Computed values

Formula; Space group; Method; Remark; ΔEf [eV per atom]
ordered SrHf₀.₅Ti₀.₅O₃; Fm3̄m, cubic; PBEsol; -; -3.4
Na₂Al₂SiAs; P4mm, tetragonal; PBE; -; -0.2
Cs₂SnCl₆; Fm3̄m, cubic; r2SCAN; doubtful: it includes the strain energy of another functional's geometry; -1.8
Gd₃Pt₂Ga₉; Immm, orthorhombic; PBE+U; -; -0.7
SrCo9P5; P63/mmc; PBE; -; -0.6
PbMgS2; R-3m; AM05; -; -0.9
W₂MoO₉; P4/mmm, tetragonal; LDA; doubtful: it includes the strain energy of another functional's geometry; -2.4
KOs2S6; Fd-3m; PBE; -; -0.1
Ca₂TiRuO₆; Pmm2, orthorhombic; LDA; -; -2.9
MoVP₂; Imm2, orthorhombic; PBEsol; -; -0.8
ordered PbTe₀.₅S₀.₅; R3̄m, rhombohedral; r2SCAN; -; -0.6
Mn₂FeCo; P4/mmm, tetragonal; PBEsol; -; 0.1
Cu₂Co₃Ni₃; R3̄m, rhombohedral; PBE; -; 0.2
MgCuSSe; Pmm2, orthorhombic; PBE; -; -0.6
ZrSiC₂; R3m, rhombohedral; PET-OMat-S (machine-learned potential); -; 0.0
WNbSe₂Te₂; P3m1, trigonal; PBE; doubtful: it includes the strain energy of another functional's geometry; -0.4
Pd₂MnO₄; I4₁/amd, tetragonal; PBE+U; -; -1.1
ordered Na₀.₅Li₀.₅Te₀.₂₅Se₀.₇₅; P3m1, trigonal; PBE; -; -0.8
GeSn4C; P3m1; r2SCAN; -; 0.8
TiWAl₂Co₂; Pm, monoclinic; r2SCAN+rVV10; doubtful: it includes the strain energy of another functional's geometry; -0.2
LaPbAlNbO6; F-43m; r2SCAN; -; -2.8
dolomite-type BaB₂SnO₆; -; PW91; -; -2.5
InAl₅As₆; Pmm2, orthorhombic; r2SCAN; -; -0.6
Zn₄InScO₇; P6₃/mmc, hexagonal; PBE; -; -1.8